In2O5Sr2 [P4/mmm] was studied in DFT-PBEsol (remark: doubtful: the gap is so narrow that the bands may be inverted), where its mean electron mass equals 0.18 m_e.
Ca3Se4Sn [Cmmm] was studied in DFT (LDA) (remark: doubtful), where its mean electron mass equals 0.43 m_e.
Within r2SCAN+rVV10, ordered P2Se0.75S0.25 [Cm] is found to have a mean electron mass of 0.23 m_e.
Within DFT-PBEsol, CsNO2 [Cm] (remark: doubtful) is found to have a mean electron mass of 6.73 m_e.
Al2HfMgN4 [P2/m] was studied in DFT (r2SCAN), where its mean electron mass equals 0.37 m_e.
Within DFT (r2SCAN), HgNa2SSe3Sn [Cm] is found to have a mean electron mass of 0.19 m_e.
CaO3Pd [Cmcm] was studied in DFT (LDA), where its mean electron mass equals 1.00 m_e.
Within DFT (r2SCAN), Ge2MgSe2Te [Immm] (remark: doubtful) is found to have a mean electron mass of 0.24 m_e.
Within DFT-PBEsol, F6GeKLi [P312] is found to have a mean electron mass of 0.75 m_e.
ordered Mg0.5Cd0.5SiSb2 [I-4] was studied in mBEEF (remark: doubtful), where its mean electron mass equals 0.09 m_e.
Within PBEsol+D3(BJ), ordered Mg0.5Cd0.25Zn0.25S [R3m] is found to have a mean electron mass of 0.19 m_e.
Within DFT (r2SCAN), LuMgNO [Pmma] is found to have a mean electron mass of 0.31 m_e.
Al2Ga3InN6 [C222] was studied in DFT-PBEsol, where its mean electron mass equals 0.19 m_e.
ordered AuAlSe0.5S1.5 [P1] was studied in rMS-RPBEl, where its mean electron mass equals 0.27 m_e.
ClHNa2O [P4mm] was studied in r2SCAN+D3(BJ), where its mean electron mass equals 0.45 m_e.
Within DFT (r2SCAN), ordered Cd0.5Zn0.5S0.25Se0.75 [P3m1] is found to have a mean electron mass of 0.13 m_e.